* Hf3NiPd3As4 (space group Pm, #6): r2SCAN meta-GGA cell volume per atom 17.4 Å³/atom
* C54 TiGe2 (space group Fddd, #70): r2SCAN meta-GGA volume-normalized absorption cross section of a small nanosphere in water (400–700 nm) 9.8 μm²/μm³, volume-normalized absorption cross section of a small nanosphere in water (700–1350 nm) 4.9 μm²/μm³
* Hf3CoGa3 (space group C2/m, #12): r2SCAN meta-GGA absolute local spin moment on Co including SOC 0.91 μ_B
* Y2NiRhB2N2 (space group P-4m2, #115): r2SCAN meta-GGA volume-normalized absorption cross section of a small nanosphere in water (400–700 nm) 21 μm²/μm³, volume-normalized absorption cross section of a small nanosphere in water (700–1350 nm) 11 μm²/μm³
* AgNi2GaF8 (space group Cmmm): r2SCAN+U paramagnetic Curie–Weiss temperature -24 K
* Ce3Pb4Sn3 (space group Cmmm, #65): r2SCAN meta-GGA ρλ along the worst axis 25.8 ×10⁻¹⁶ Ω m², spin polarization of the current -1 %
* C13H12N4O (space group P-1, #2): r2SCAN+rVV10 formation energy from the elements -0.02 eV per atom
* Sc2NbPd9 (space group P4/mmm, #123): r2SCAN meta-GGA minimum Nb–Pd interatomic distance 2.75 Å, NN Pd–Pd separation 2.75 Å, minimum Sc–Pd interatomic distance 2.77 Å
* MgAu4Al (space group C2/m, #12): r2SCAN meta-GGA incompressibility 125 GPa
* Cu2Au2Ga (space group Cmc21, #36): r2SCAN meta-GGA volume-normalized absorption cross section of a small nanosphere in water (400–700 nm) 18 μm²/μm³, volume-normalized absorption cross section of a small nanosphere in water (700–1350 nm) 3.3 μm²/μm³
* NH4CmP4O12 (space group C2/c): r2SCAN meta-GGA energy above the convex hull 0.0 meV atom⁻¹, energy of cohesion 5.10 eV per atom, density 3.91 g/cm³, net magnetisation 7 μB per formula unit, SOC-corrected formation energy -2.119 eV per atom
* CrFe3B2 (space group Fmm2): r2SCAN meta-GGA site-resolved magnetic moment (Cr) 0.55 μ_B, site-resolved magnetic moment (B) -0.13 μ_B
* SbP4O12 (space group C2/c, #15): r2SCAN meta-GGA calculated bandgap energy 0.50 eV
* C20H20AgF6N4Sb (space group I-4), 121Sb Mössbauer spectrum: r2SCAN+rVV10 chemical isomer shift of antimony with respect to InSb 9.91 mm/s, Mössbauer quadrupole coupling of antimony 0.25 mm/s, electric field gradient V_zz at Sb -0.56 ×10²¹ V/m², antimony electric field gradient (EFG) asymmetry parameter 0.00
* Ba6AsS2I3 (space group C2/m, #12): r2SCAN+rVV10 Ba 5d PDOS at E_F (states/eV/Ba atom) 0.74, As 4s PDOS at E_F (states/eV/As atom) 0.001, As 4p PDOS at E_F (states/eV/As atom) 0.048, S 3p PDOS at E_F (states/eV/S atom) 0.024, I 5p PDOS at E_F (states/eV/I atom) 0.032
* Y4CuTe2Se (space group P2/m, #10): r2SCAN+rVV10 Y 4d orbital occupancy per atom 2.2, centre of gravity of the occupied Y 4d states with respect to the Fermi energy -2.58 eV, Cu 3d orbital occupancy per atom 9.6, centre of gravity of the occupied Cu 3d states with respect to the Fermi energy -3.27 eV, Te 5s orbital occupancy per atom 1.6, centre of gravity of the occupied Te 5s states with respect to the Fermi energy -12.32 eV